Computed values

When C4H7BrINS2 [Cc] (-4.5% uniaxial deformation along [100]) is calculated with r²SCAN+D3(BJ), the hole eff. mass (directional harmonic avg.) is 2.063 m₀.

We ran rev-vdW-DF2 on trigonal Se [P3121] (+0.75% shear strain between [0001] and [1-100]) (remark: doubtful: it relaxed to a cell whose proportions differ from the given one's by over 8%) and found that its calculated band gap is 0.44 eV. Experiment gives unstrained Se (grey (trigonal), P3121) a band gap of 1.8 eV.

We ran r2SCAN meta-GGA on RuCs2Cl5Br [I4mm] (-0.75% uniaxial deformation along [100]) and found that its electronic DOS in a window of about ±0.2 eV centered on the Fermi energy is 0.551 states/eV per atom, its spin polarisation of the electronic states near the Fermi level is -100 %, its highest spin moment of any atom is 1.506 μ_B, its E_strained − E_unstrained is 0.183 meV atom⁻¹ and its uniaxial normal stress (compression negative) is -0.156 GPa.

When SnAg3 [P6_3/mmc] is calculated with r²SCAN-L, the electronic DOS in a window of about ±0.2 eV centered on the Fermi energy is 0.271 states/eV per atom and the ΔE relative to Pmmn is 6.42 meV atom⁻¹.

We ran TASK on Pb5Se4Te [P3m1] and found that its calculated smallest valence-to-conduction band gap at the same k-point is 1.697 eV.

When Fe5Ga [C2/m] (no spin) is calculated with DFT-LDA, the mean atomic volume is 10.2 Å^3/atom.

We ran rMS-RPBEl on GaNi6Mn [P4/mmm] (-1.6% uniaxial deformation along [001]) and found that its magnetization M is 0.76 Bohr magnetons per atom.

We ran DFT (PBEsol) on NaBaP [F-43m] (remark: without LO-TO splitting) and found that its highest phonon wavenumber at q = 0 (without LO–TO splitting) is 194 cm^-1.

We ran r2SCAN meta-GGA on MnMoAs [P-43m] and found that its formation energy from the elements is 0.17 eV per atom.

We ran DFT-LDA on NiTiB [P-3m1] and found that its electronic DOS in a window of about ±0.2 eV centered on the Fermi energy is 0.602 states/eV per atom.

We ran r²SCAN+D4 on C18H10Te4 [P-1] and found that its calculated band gap is 0.00 eV.

We ran r²SCAN+SOC on TiLi2N2 [P-3m1] and found that its formation energy from the elements is -1.23 eV per atom.